Computed values

In3Al2P4Sb (P1), on the lattice of In3Al2As4Sb by PBEsol => minimum optical phonon frequency ω_min at the Γ point (imaginary modes negative) 58.03 1/cm